With a collision-limit estimate on ωB97M-V//PBE0-D3(BJ) with Lindemann falloff, we obtain for the gas-phase reaction Al(C2H5)2I → Al(C2H5)(CH2)I + CH3 (remark: not checked against measurements) a log10 of an upper bound on the rate constant in s⁻¹ (300 °C, in 100 Pa of N2) of -12.4.
With a collision-limit estimate on PBE0-D3(BJ) with Lindemann falloff, we obtain for the gas-phase reaction BH2I → BHI + H (remark: not checked against measurements) a log10 of an upper bound on the rate constant in s⁻¹ (300 °C, in 100 Pa of N2) of -25.9.